CrB-type nickel monoboride, biaxial ε∥ = +3%, (001) plane by r2SCAN -> density of states within about 0.2 eV of the Fermi level 0.285 states/eV per atom, mean Fermi velocity 4.614 10⁵ m/s, Drude plasma energy (mean over directions) 4.985 eV, resistivity times mean free path, ρλ (mean over directions) 10.82 10⁻¹⁶ Ω m², energy relative to the unstrained cell 19.42 meV/atom, mean in-plane stress, positive in tension 12.57 GPa
RhAl (rhodium aluminide) [#156] by PBEsol -> volume 14 Å³ per atom
TiMoHfC [#186] by MACE-MPA-0 (machine-learned potential) -> volume 15 Å³ per atom
RuCu [#187], same cell size and shape as RuIr by PBEsol -> density of states within about 0.2 eV of the Fermi level 1.399 states/eV per atom, mean Fermi velocity 3.329 10⁵ m/s